DFT results

crystal, system, theory, B displacement from the ideal lattice site [Å]
hexagonal indium nitride, "point defect B(In), off-site B, q = +1, total spin moment 1 μB", r2SCAN meta-GGA, 0.62